Zr₂NiGe₂ in C2/m was studied in r2SCAN meta-GGA, where its bare conduction-electron plasma energy E_p equals 2.68 eV, its smallest principal Drude plasma energy ħω_p equals 2.55 eV, its energy of the lowest plasmon mode equals 17.76 eV, its solar absorptivity of the opaque material equals 48 %, its luminous transmittance T_lum for a 10 nm thin film equals 25 % and its energy width ΔE of the hyperbolic window equals 0.00 eV.
Within r2SCAN meta-GGA, AgGa₇ in Fm3̄m is found to have a bare conduction-electron plasma energy E_p of 9.35 eV, an energy of the lowest plasmon mode of 13.62 eV, a negative of the ratio of the real to the imaginary part of the permittivity at 633 nm of 2.4, a solar absorptivity of the opaque material of 9 %, a luminous transmittance T_lum for a 10 nm thin film of 9 % and a mean imaginary dielectric constant ε₂ due to interband transitions at wavelengths of 800 to 2500 nm of 91.
Within r2SCAN meta-GGA, LaNiRhZn in R3m is found to have a bare conduction-electron plasma energy E_p of 4.49 eV, a smallest principal Drude plasma energy ħω_p of 3.13 eV, an energy of the lowest plasmon mode of 11.46 eV, a negative of the ratio of the real to the imaginary part of the permittivity at 633 nm of 0.07, a solar absorptivity of the opaque material of 42 % and a luminous transmittance T_lum for a 10 nm thin film of 23 %.
Within r2SCAN meta-GGA, TaNi5Zn2 in I4/mmm is found to have a bare conduction-electron plasma energy E_p of 3.16 eV, a smallest principal Drude plasma energy ħω_p of 2.75 eV, an energy of the lowest plasmon mode of 15.48 eV, a solar absorptivity of the opaque material of 40 %, a luminous transmittance T_lum for a 10 nm thin film of 12 % and an energy width ΔE of the hyperbolic window of 0.00 eV.
CaMgAu5 in I-4m2 was studied in r2SCAN meta-GGA, where its bare conduction-electron plasma energy E_p equals 5.20 eV, its smallest principal Drude plasma energy ħω_p equals 4.98 eV, its negative of the ratio of the real to the imaginary part of the permittivity at 633 nm equals 0.70, its solar absorptivity of the opaque material equals 31 %, its luminous transmittance T_lum for a 10 nm thin film equals 31 % and its energy width ΔE of the hyperbolic window equals 0.00 eV.
Within r2SCAN meta-GGA, Ti6AlAs2 in P-62m is found to have a bare conduction-electron plasma energy E_p of 2.08 eV, a smallest principal Drude plasma energy ħω_p of 1.58 eV, an energy of the lowest plasmon mode of 18.53 eV, a negative of the ratio of the real to the imaginary part of the permittivity at 633 nm of 0.37, a solar absorptivity of the opaque material of 44 % and a luminous transmittance T_lum for a 10 nm thin film of 33 %.
Within r2SCAN meta-GGA, Hf₂TiAlN in P4/mmm is found to have a bare conduction-electron plasma energy E_p of 2.37 eV, a smallest principal Drude plasma energy ħω_p of 2.23 eV, an energy of the lowest plasmon mode of 14.42 eV, a solar absorptivity of the opaque material of 47 %, a luminous transmittance T_lum for a 10 nm thin film of 22 % and an energy width ΔE of the hyperbolic window of 0.00 eV.
Within r2SCAN meta-GGA, SrRh in P63/mmc is found to have a bare conduction-electron plasma energy E_p of 4.87 eV, a smallest principal Drude plasma energy ħω_p of 1.55 eV, an energy of the lowest plasmon mode of 8.42 eV, an interband absorption onset energy of 0.45 eV, a negative of the ratio of the real to the imaginary part of the permittivity at 633 nm of 0.37 and a solar absorptivity of the opaque material of 49 %.
Sc₄Au₂In₅ in P2/m was studied in r2SCAN meta-GGA, where its bare conduction-electron plasma energy E_p equals 3.84 eV, its smallest principal Drude plasma energy ħω_p equals 2.85 eV, its energy of the lowest plasmon mode equals 12.50 eV, its negative of the ratio of the real to the imaginary part of the permittivity at 633 nm equals 0.19, its solar absorptivity of the opaque material equals 40 % and its luminous transmittance T_lum for a 10 nm thin film equals 27 %.
Ag₁₂ZnAl₆ in R3̄ was studied in r2SCAN meta-GGA, where its bare conduction-electron plasma energy E_p equals 5.73 eV, its smallest principal Drude plasma energy ħω_p equals 5.45 eV, its energy of the lowest plasmon mode equals 9.30 eV, its negative of the ratio of the real to the imaginary part of the permittivity at 633 nm equals 0.97, its solar absorptivity of the opaque material equals 23 % and its luminous transmittance T_lum for a 10 nm thin film equals 23 %.
LaPd₂Ag in Pmmn was studied in r2SCAN meta-GGA, where its bare conduction-electron plasma energy E_p equals 4.08 eV, its smallest principal Drude plasma energy ħω_p equals 2.97 eV, its energy of the lowest plasmon mode equals 9.71 eV, its solar absorptivity of the opaque material equals 46 %, its luminous transmittance T_lum for a 10 nm thin film equals 34 % and its energy width ΔE of the hyperbolic window equals 0.00 eV.
Within r2SCAN meta-GGA, Hf2TaBi in P4/mmm is found to have a bare conduction-electron plasma energy E_p of 4.43 eV, a smallest principal Drude plasma energy ħω_p of 3.94 eV, an energy of the lowest plasmon mode of 12.87 eV, a solar absorptivity of the opaque material of 45 %, a luminous transmittance T_lum for a 10 nm thin film of 24 % and an energy width ΔE of the hyperbolic window of 0.00 eV.
Within r2SCAN meta-GGA, HfRuIr₆ in P4/mmm is found to have a bare conduction-electron plasma energy E_p of 5.67 eV, a negative of the ratio of the real to the imaginary part of the permittivity at 633 nm of 0.21, a solar absorptivity of the opaque material of 30 %, a luminous transmittance T_lum for a 10 nm thin film of 11 %, an energy width ΔE of the hyperbolic window of 0.00 eV and a mean imaginary dielectric constant ε₂ due to interband transitions at wavelengths of 800 to 2500 nm of 70.
Within r2SCAN meta-GGA, La₂Au₄ZnGe₃ in P4̄m2 is found to have a bare conduction-electron plasma energy E_p of 4.42 eV, a smallest principal Drude plasma energy ħω_p of 3.78 eV, an energy of the lowest plasmon mode of 12.79 eV, a solar absorptivity of the opaque material of 43 %, a luminous transmittance T_lum for a 10 nm thin film of 24 % and an energy width ΔE of the hyperbolic window of 0.00 eV.
K₂Au₃ in Immm was studied in r2SCAN meta-GGA, where its bare conduction-electron plasma energy E_p equals 4.29 eV, its smallest principal Drude plasma energy ħω_p equals 2.45 eV, its energy of the lowest plasmon mode equals 6.90 eV, its negative of the ratio of the real to the imaginary part of the permittivity at 633 nm equals 0.02, its solar absorptivity of the opaque material equals 53 % and its luminous transmittance T_lum for a 10 nm thin film equals 41 %.
Sr3Ga4Ge4 in C2/m was studied in r2SCAN meta-GGA, where its bare conduction-electron plasma energy E_p equals 3.16 eV, its smallest principal Drude plasma energy ħω_p equals 2.19 eV, its energy of the lowest plasmon mode equals 13.18 eV, its solar absorptivity of the opaque material equals 49 %, its luminous transmittance T_lum for a 10 nm thin film equals 24 % and its energy width ΔE of the hyperbolic window equals 0.00 eV.
DyNiAl₂ in Cmcm was studied in r2SCAN meta-GGA, where its bare conduction-electron plasma energy E_p equals 3.94 eV, its smallest principal Drude plasma energy ħω_p equals 3.10 eV, its energy of the lowest plasmon mode equals 14.98 eV, its negative of the ratio of the real to the imaginary part of the permittivity at 633 nm equals 0.07, its solar absorptivity of the opaque material equals 44 % and its luminous transmittance T_lum for a 10 nm thin film equals 24 %.
VCoB₂ in Pnma was studied in r2SCAN meta-GGA, where its bare conduction-electron plasma energy E_p equals 2.19 eV, its smallest principal Drude plasma energy ħω_p equals 1.76 eV, its energy of the lowest plasmon mode equals 23.90 eV, its negative of the ratio of the real to the imaginary part of the permittivity at 633 nm equals 0.03, its solar absorptivity of the opaque material equals 41 % and its luminous transmittance T_lum for a 10 nm thin film equals 23 %.
Nb₆AuAl in Pm3̄ was studied in r2SCAN meta-GGA, where its bare conduction-electron plasma energy E_p equals 3.32 eV, its energy of the lowest plasmon mode equals 18.89 eV, its negative of the ratio of the real to the imaginary part of the permittivity at 633 nm equals 0.32, its solar absorptivity of the opaque material equals 34 %, its luminous transmittance T_lum for a 10 nm thin film equals 17 % and its mean imaginary dielectric constant ε₂ due to interband transitions at wavelengths of 800 to 2500 nm equals 60.
Within r²SCAN+rVV10, BaYbPBr in R3m is found to have a bare conduction-electron plasma energy E_p of 1.12 eV, an energy of the lowest plasmon mode of 11.99 eV, a solar absorptivity of the opaque material of 79 %, a luminous transmittance T_lum for a 10 nm thin film of 70 %, an energy width ΔE of the hyperbolic window of 0.00 eV and a mean imaginary dielectric constant ε₂ due to interband transitions at wavelengths of 800 to 2500 nm of 3.8.
ordered CaGa₀.₅Al₀.₅ in Cmcm was studied in r2SCAN meta-GGA, where its bare conduction-electron plasma energy E_p equals 4.01 eV, its smallest principal Drude plasma energy ħω_p equals 3.13 eV, its energy of the lowest plasmon mode equals 12.22 eV, its negative of the ratio of the real to the imaginary part of the permittivity at 633 nm equals 0.48, its solar absorptivity of the opaque material equals 41 % and its luminous transmittance T_lum for a 10 nm thin film equals 32 %.
CuRh2Se4 in C2/m was studied in r2SCAN meta-GGA, where its bare conduction-electron plasma energy E_p equals 3.12 eV, its smallest principal Drude plasma energy ħω_p equals 2.65 eV, its energy of the lowest plasmon mode equals 20.40 eV, its solar absorptivity of the opaque material equals 48 %, its luminous transmittance T_lum for a 10 nm thin film equals 22 % and its energy width ΔE of the hyperbolic window equals 0.00 eV.
Nb₂Ni₁₂P₇ in P6̄ was studied in r2SCAN meta-GGA, where its bare conduction-electron plasma energy E_p equals 2.09 eV, its smallest principal Drude plasma energy ħω_p equals 2.04 eV, its energy of the lowest plasmon mode equals 21.76 eV, its solar absorptivity of the opaque material equals 45 %, its luminous transmittance T_lum for a 10 nm thin film equals 27 % and its energy width ΔE of the hyperbolic window equals 0.00 eV.
Within r2SCAN meta-GGA, Mg2RhAu6 in C2/m is found to have a bare conduction-electron plasma energy E_p of 5.73 eV, a smallest principal Drude plasma energy ħω_p of 5.12 eV, a negative of the ratio of the real to the imaginary part of the permittivity at 633 nm of 0.42, a solar absorptivity of the opaque material of 34 %, a luminous transmittance T_lum for a 10 nm thin film of 25 % and an energy width ΔE of the hyperbolic window of 0.00 eV.
rock-salt thorium monoselenide was studied in r²SCAN+rVV10, where its bare conduction-electron plasma energy E_p equals 5.47 eV, its energy of the lowest plasmon mode equals 2.71 eV, its optical transparency window width ΔE above the plasmon equals 0.00 eV, its negative of the ratio of the real to the imaginary part of the permittivity at 633 nm equals 1.8, its solar absorptivity of the opaque material equals 31 % and its luminous transmittance T_lum for a 10 nm thin film equals 61 %.
Within r2SCAN meta-GGA, InGa₈Al₂ in C2/m is found to have a bare conduction-electron plasma energy E_p of 6.68 eV, a smallest principal Drude plasma energy ħω_p of 6.51 eV, an energy of the lowest plasmon mode of 13.55 eV, a negative of the ratio of the real to the imaginary part of the permittivity at 633 nm of 0.84, a solar absorptivity of the opaque material of 19 % and a luminous transmittance T_lum for a 10 nm thin film of 9 %.
TaFeRuGe in F4̄3m was studied in r2SCAN meta-GGA, where its bare conduction-electron plasma energy E_p equals 2.61 eV, its energy of the lowest plasmon mode equals 21.82 eV, its solar absorptivity of the opaque material equals 50 %, its luminous transmittance T_lum for a 10 nm thin film equals 22 % and its mean imaginary dielectric constant ε₂ due to interband transitions at wavelengths of 800 to 2500 nm equals 25.
Within r2SCAN meta-GGA, CrFe₂Ir in I4̄m2 is found to have a bare conduction-electron plasma energy E_p of 4.12 eV, a smallest principal Drude plasma energy ħω_p of 3.81 eV, an energy of the lowest plasmon mode of 19.40 eV, a solar absorptivity of the opaque material of 39 %, a luminous transmittance T_lum for a 10 nm thin film of 12 % and an energy width ΔE of the hyperbolic window of 0.00 eV.
Within r2SCAN meta-GGA, Hf₂NiCu₃In₂ in P3m1 is found to have a bare conduction-electron plasma energy E_p of 3.31 eV, a smallest principal Drude plasma energy ħω_p of 2.39 eV, an energy of the lowest plasmon mode of 13.60 eV, a solar absorptivity of the opaque material of 49 %, a luminous transmittance T_lum for a 10 nm thin film of 21 % and an energy width ΔE of the hyperbolic window of 0.00 eV.
Within r2SCAN meta-GGA, Ca₂HfRh₄As₃ in P4̄m2 is found to have a bare conduction-electron plasma energy E_p of 2.80 eV, a smallest principal Drude plasma energy ħω_p of 2.61 eV, an energy of the lowest plasmon mode of 16.72 eV, a solar absorptivity of the opaque material of 51 %, a luminous transmittance T_lum for a 10 nm thin film of 32 % and an energy width ΔE of the hyperbolic window of 0.00 eV.
Within r2SCAN meta-GGA, Ti2Fe2Zn in Immm is found to have a bare conduction-electron plasma energy E_p of 3.81 eV, a smallest principal Drude plasma energy ħω_p of 3.20 eV, an energy of the lowest plasmon mode of 14.84 eV, a solar absorptivity of the opaque material of 42 %, a luminous transmittance T_lum for a 10 nm thin film of 20 % and an energy width ΔE of the hyperbolic window of 0.00 eV.
La₆AuZn₅ in Immm was studied in r2SCAN meta-GGA, where its bare conduction-electron plasma energy E_p equals 3.34 eV, its smallest principal Drude plasma energy ħω_p equals 2.99 eV, its energy of the lowest plasmon mode equals 11.79 eV, its negative of the ratio of the real to the imaginary part of the permittivity at 633 nm equals 0.19, its solar absorptivity of the opaque material equals 37 % and its luminous transmittance T_lum for a 10 nm thin film equals 22 %.